{"compound": "amorphous phase of InGaZnO4 (270 K/ps quench)", "system": "Ga atom (neighbours O at 1.77, 1.85, 1.89 and 1.91 Å; nearest metal Ga at 2.98 Å; 2.09 Å from the defect) at an O vacancy (charge +2; the missing O was bonded to 1 In and 2 Ga; nearest metals Ga at 1.6 Å, Ga at 2.1 Å, In at 2.3 Å, In at 3.3 Å and Zn at 3.6 Å)", "method": "LAK ΔSCF on r²SCAN geometries", "remark": "not checked against measurements; a learned potential made the glass; includes a lasting rearrangement of the glass; without the cell's charged background, about 0.2 eV higher per unit of positive charge", "core-level Ga 2p binding-energy shift (relative to its element's mean in the defect-free film) [eV]": 0.33}
{"compound": "zincblende Si0.5Ge0.5", "system": "copper at an interstitial site (Cu(i)), an ordered alloy, charge 0, spin 1/2, about Td symmetry, nucleus: Si with 4 Ge at 2.40 Å, 9.9 Å from the atom with the most spin, mean of 12 alike", "method": "DD-PBE0 on HSE06 geometries", "remark": "probably depends on the cell's size", "net spin on the atom (in its Voronoi cell) [electrons]": 0.006}